Formula & Space group & Theory & Result \\
\hline
Hf$_2$PSe$_2$ & R$\bar{3}$m, no. 166 & r2SCAN+rVV10 & volume 21.9 Å³/atom \\
C$_{28}$H$_{28}$Cu$_2$I$_2$N$_6$S$_2$ & P$\bar{1}$, no. 2 & r2SCAN+rVV10 & mean Bader basin volume (N) 15.8 Å³; mean Bader basin volume (H) 6.5 Å³; mean Bader basin volume (Cu) 13.4 Å³; mean Bader basin volume (C) 9.7 Å³; mean Bader basin volume (S) 24.6 Å³; mean Bader basin volume (I) 48.0 Å³ \\
Pt$_2$TaTi & P4/mmm, no. 123 & r2SCAN & sizes of spin moments (with spin-orbit coupling, Ti) 0.61 μB; net spin moment (with spin-orbit coupling) 0.71 μB per formula unit \\
GaNi$_2$Ge$_2$ & Pmmn, no. 59 & r2SCAN & interband ε2 (3 eV) 11; interband ε2 (5 eV) 14 \\
SnMn$_2$KBr$_8$ & P$\bar{3}$, no. 147 & r2SCAN+U+rVV10 & electron effective mass 0.35 m_e \\
AuAg$_6$Sb & P$\bar{1}$, no. 2 & r2SCAN & interband ε2 (3 eV) 8.0; interband ε2 (5 eV) 4.3 \\
ScSi$_2$ & I4$_1$/amd, no. 141 & r2SCAN & resistivity times mean free path along worst axis 41.1 ×10⁻¹⁶ Ω m² \\
AuPt$_2$Ca$_4$ & R$\bar{3}$m, no. 166 & r2SCAN & computed band gap 0.00 eV \\
Ag$_3$RbCs$_4$F$_{12}$ & I4/mmm, no. 139 & r2SCAN & magnetic moment 0.10 μB/atom \\
InCuPd & I4mm, no. 107 & r2SCAN & volume 15.6 Å³/atom \\
Cu$_2$Pd$_9$Ni & P4/mmm, no. 123 & r2SCAN & log moment slope with log volume 2.64; hydrostatic bulk modulus 179 GPa \\
SnCd$_2$Tl$_3$F$_9$ & P$\bar{3}$m1, no. 164 & r2SCAN & volume 18.3 Å³/atom \\
GaScO$_3$ & P6$_3$/mmc, no. 194 & r2SCAN & shear modulus 92.9 GPa; Young's modulus 242 GPa; Poisson ratio 0.30; density 4.91 g/cm³; hydrostatic bulk modulus 203 GPa; universal anisotropy index 0.16 \\
Sc$_2$Y$_2$Ge$_2$O & I4/mmm, no. 139 & r2SCAN & mean Bader charge (Y) 1.59 e; mean Bader charge (Sc) 1.51 e; mean Bader charge (Ge) -2.35 e; mean Bader charge (O) -1.51 e \\
Y$_2$YbS$_4$ & I$\bar{4}$2d, no. 122 & r2SCAN & r2SCAN gap without the coupling 0.37 eV \\
ordered In$_{0.5}$Al$_{0.5}$Cl$_2$ & Pnma, no. 62 & r2SCAN+rVV10 & field gradient Vzz (In) -3.26 ×10²¹ V/m²; field gradient's asymmetry (In) 0.12; quadrupole coupling size (In) 60.8 MHz; highest NQR line (In) 10.1 MHz; field gradient Vzz (Al) -0.33 ×10²¹ V/m²; field gradient's asymmetry (Al) 0.09 \\
CsCl-type TlI & Pm$\bar{3}$m, no. 221 & r2SCAN+rVV10 shifted to the HSE06 gap & direct absorption at 589 nm 0.00 per μm; efficiency of an ideal solar cell 0.5 μm thick by direct absorption 7.9 % \\
Hg3HfS2Cl6 & P21/c & r2SCAN+rVV10 & volume 25.8 Å³/atom \\
CuBaSbSe$_3$ & P2$_1$/m, no. 11 & r2SCAN+rVV10 & elastic constant (C11) 63.5 GPa; elastic constant (C12) 37.5 GPa; elastic constant (C13) 30.4 GPa; elastic constant (C22) 96.6 GPa; elastic constant (C23) 21.6 GPa; elastic constant (C33) 83.5 GPa \\
Ga$_3$Ni$_{12}$Ge & P4/mmm, no. 123 & r2SCAN & nearest neighbours (Ni–Ga) 2.50 Å; nearest neighbours (Ni–Ge) 2.50 Å; nearest neighbours (Ni–Ni) 2.50 Å \\
Sn$_2$Pd$_7$Ba$_3$ & R$\bar{3}$m, no. 166 & r2SCAN & mean interband ε2 from 800 to 2500 nm 28 \\
Ga$_3$Hf$_5$ & P6$_3$/mcm, no. 193 & r2SCAN & resistivity times mean free path along worst axis 30.6 ×10⁻¹⁶ Ω m²; spin polarisation of current -7 % \\
CaC$_2$O$_4$ & Pmna, no. 53 & GW (G0W0@r2SCAN) & computed least direct gap 7.40 eV; quasiparticle weight at valence top 0.81; quasiparticle weight at conduction bottom 0.83 \\
CmBr$_3$ & Cmcm, no. 63 & r2SCAN+rVV10 & electron effective mass 10.00 m_e \\